Simulation summary

| Formula | Symmetry | Functional | Real dielectric function ε1(633 nm) | Dielectric loss factor ε″ at 633 nm wavelength |
|---|---|---|---|---|
| Zn2PtSc | Fm-3m, No. 225 | r2SCAN | 2.6 | 23 |
| Pt2Zr3Sc | Pmc21, No. 26 | r2SCAN | 1.4 | 18 |
| Ca2S | R-3m, No. 166 | r2SCAN+rVV10 | -3.4 | 2.4 |
| SnAu4P10 | R3m, No. 160 | r2SCAN | 20 | 9.2 |
| AuY6Te5 | C2/m, No. 12 | r2SCAN+rVV10 | 1.4 | 7.4 |
| AlRh3 | I4/mmm, No. 139 | r2SCAN | -9.2 | 35 |
| Ni3PtAl4 | P4/mmm | r2SCAN | 0.15 | 7.0 |
| IrNi3 | Pm-3m, No. 221 | r2SCAN | -16 | 28 |
| Sc4NiRu2Zn | R-3m | r2SCAN | -0.83 | 11 |
| IrRh | P4/mmm, No. 123 | r2SCAN | -32 | 40 |
| ScRuPtAl | F-43m | r2SCAN | -2.9 | 16 |
| Al2Au2Th | P4/nmm, No. 129 | r2SCAN | 2.3 | 21 |
| Sn2Ir2Sr | I4/mmm, No. 139 | r2SCAN | 0.02 | 17 |
| ZnCuV2 | Pmma, No. 51 | r2SCAN | -0.64 | 20 |
| RhHf | Immm, No. 71 | r2SCAN | 3.8 | 22 |
| CrMoB | Pnma, No. 62 | r2SCAN | 3.2 | 24 |
| AgBiSbS4 | Imma | r2SCAN+rVV10 | 12 | 2.8 |
| ZrHfSr2As4 | P2/m, No. 10 | r2SCAN | 3.2 | 14 |
| Ga2NiV | P4/mmm, No. 123 | r2SCAN | 2.9 | 31 |
| Sn4AuCo2 | R-3m, No. 166 | r2SCAN | 6.0 | 21 |
| NdAg2Si2 | I4/mmm | r2SCAN | 1.1 | 15 |
| PtMg11La | C2/m, No. 12 | r2SCAN | -17 | 18 |
| CuMg2Si2 | C2/m, No. 12 | r2SCAN | 9.2 | 19 |
| W8Ru | I4/mmm | r2SCAN | 1.2 | 21 |
| CuCo2Nb | P4/mmm, No. 123 | r2SCAN | 5.9 | 51 |
| ZnAuSrBa | F-43m, No. 216 | r2SCAN | -5.4 | 8.9 |
| RuFeYB2 | I-4m2, No. 119 | r2SCAN | 4.6 | 15 |
| In4YSr3 | P4/mmm, No. 123 | r2SCAN | -6.5 | 17 |
| AuSe2 | P21/m, No. 11 | r2SCAN | 16 | 19 |
| KHg2 | Imma | r2SCAN | 2.4 | 3.8 |
| HfZrPd2 | Amm2 | r2SCAN | -3.1 | 18 |
| ZnRhZr4 | I422, No. 97 | r2SCAN | -6.7 | 19 |